Calculated properties

Calculations on a pair made of a substitutional Hf impurity at the Al site and a substitutional Li impurity at the Al site in AlN (charge -1, atom: N with 2 Al at 1.83 Å, 1 Hf at 1.96 Å and 1 Li at 2.08 Å, 2.0 Å from the defect) with HSE06 ΔSCF on r2SCAN geometries (remark: such values missed their lab check) yield a N 1s core-level shift relative to the perfect crystal of -1.25 eV.
With RPBE ΔSCF on r2SCAN+rVV10 geometries, we obtain for an N atom (bonded to 5 Cu of the surface) of adsorbed atomic N on pristine copper (100) substrate (coverage 0.99 per nm²) (remark: not checked against measurements) a shift in N 1s core ionisation energy (binding energy plus adsorbate-free surface work function) relative to nitrogen attached to 3 H in NH3 gas of -4.68 eV.